Calculated properties

Compound & Space group & Functional & Conduction-band effective mass [m0] \\
\hline
orthorhombic ordered Hf$_{0.25}$Zr$_{0.75}$O$_2$ & C222 & PBEsol+U & 0.62 \\